DFT results

When Ga2O3 (space group No. 229) is calculated with a fit to the RPA's screening (on r2SCAN's bands), the inverse screening radius is 1.42 Å⁻¹.

When ordered GaAs0.75P0.25 (space group No. 121) is calculated with a fit to the RPA's screening (on r2SCAN's bands), the inverse screening radius is 1.21 Å⁻¹.

We ran a fit to the RPA's screening (on r2SCAN's bands) on S3SnZr (space group No. 62) and found that its inverse screening radius is 1.25 Å⁻¹.

When ZnAl2Se4 (space group Cmcm) is calculated with a fit to the RPA's screening (on r2SCAN's bands), the inverse screening radius is 1.26 Å⁻¹.

We ran a fit to the RPA's screening (on r2SCAN's bands) on chalcopyrite As2CdSi (space group No. 122) and found that its inverse screening radius is 1.20 Å⁻¹.

We ran a fit to the RPA's screening (on r2SCAN's bands) on K2O (space group No. 136) and found that its inverse screening radius is 1.14 Å⁻¹.

We ran a fit to the RPA's screening (on r2SCAN's bands) on Al2C4MgN8 (space group No. 166) and found that its inverse screening radius is 1.37 Å⁻¹.

We ran a fit to the RPA's screening (on r2SCAN's bands) on BrO6Si3 (space group No. 12) and found that its inverse screening radius is 1.22 Å⁻¹.